DFT results

| Compound | Case | Functional | Remark | E(TS) − E(adsorbed reactants) [eV] | Transition state energy E_TS referenced to the non-interacting reactants [eV] | E_a,rev (from adsorbed products) [eV] | Effective activation barrier E_eff (maximum height of any state above any preceding state, desorption included) [eV] |
|---|---|---|---|---|---|---|---|
| (101) face of α-cristobalite (SiO2) bearing 4.9 single silanols (≡Si–OH) per square nanometre | reaction O-Zr(NMe2)3* + H2S → O-Zr(NMe2)2(SH)* + HNMe2 (co-reactant's ligand exchange; following O-H* + Zr(NMe2)4 → O-Zr(NMe2)3* + HNMe2; the grafted Zr is bonded to one O and one OH of the surface), cell area 1.63 nm² | RPBE//r2SCAN+rVV10 | r2SCAN+rVV10 missed its lab check on barriers; the starting surface has a lower form | 0.40 | 0.34 | 0.62 | 0.40 |